## rhombohedral KSnF3 (R-3), (10-11) face, t_film = 16.0 Å
DFT (PBEsol) results
surface formation energy: 0.26 J/m²

## triclinic Sc8Hf2Zr (P-1), (110) face, t_film = 8.6 Å
DFT (PBEsol) results
surface formation energy: 1.60 J/m²

## tetragonal TiTa2NbC4 (I-4m2), (100) face, t_film = 8.8 Å
rev-vdW-DF2 results
remark: doubtful: it includes the strain energy of another functional's geometry
surface formation energy: 1.96 J/m²

## tetragonal HfMoSi4 (P4/mmm), (110) face, t_film = 4.5 Å
r2SCAN meta-GGA results
surface formation energy: 1.77 J/m²

## CsSmS2 (R-3m), (11-20) surface, 6.2 Å film
CHGNet 0.3.0 (machine-learned potential) results
surface formation energy: 0.44 J/m²

## ScZrTi2P2 (I4mm), (100) surface, 5.5 Å film
DFT-LDA results
remark: doubtful: it includes the strain energy of another functional's geometry
surface formation energy: 2.27 J/m²

## tetragonal Y2RuNi (P4/mmm), (110) face, t_film = 9.5 Å
r2SCAN meta-GGA results
remark: doubtful: it includes the strain energy of another functional's geometry
surface formation energy: 1.54 J/m²

## orthorhombic ordered Mg0.5Zn0.5Te (Pnma), (100) face, t_film = 11.2 Å
HSE06 hybrid DFT results
surface formation energy: 0.26 J/m²

## hexagonal SrMgGa4 (P-6m2), (11-20) face, t_film = 6.6 Å
vdW-DF3-opt2 results
remark: doubtful: it includes the strain energy of another functional's geometry
surface formation energy: 0.77 J/m²

## tetragonal AuGeP2 (I-42d), (110) face, t_film = 7.8 Å
PET-OMat-S (machine-learned potential) results
surface formation energy: 0.53 J/m²

## orthorhombic BaZn2Al5 (Immm), (100) face, t_film = 10.6 Å
HSE06 hybrid DFT results
remark: doubtful: it includes the strain energy of another functional's geometry
surface formation energy: 0.67 J/m²

## Ta3V2C5 (C2/m), (100) surface, 17.7 Å film
SOGGA results
remark: doubtful: it includes the strain energy of another functional's geometry
surface formation energy: 3.65 J/m²